Computed values

Within DFT (LDA), a substitutional lead impurity at the manganese site in hexagonal TaMnSe2Te2 (P-6m2) (1 in 4) (remark: not the ground state; doubtful) is found to have a net spin magnetic moment per cell of 7.068 μB.